Simulation summary

Pb2CdSnSe2S2 (Pm), +0.8% biaxial strain in the (100) plane; r²SCAN; longest distance from Pb to its first shell of neighbours: 3.271 Å; strain normal to the (100) plane: -0.543 %
Pb3SnSe4 (No. 12), P = 3 GPa; HSE06; longest distance from Pb to its first shell of neighbours: 3.040 Å; change in volume: -5.107 %
PbNb6S16 (No. 38), P = 1 GPa; r²SCAN; longest distance from Pb to its first shell of neighbours: 3.303 Å; change in volume: -1.877 %
Pb4Zn2Se3Te3 (C2/m), at 4.5 GPa; r²SCAN; longest distance from Pb to its first shell of neighbours: 3.186 Å; change in volume: -11.77 %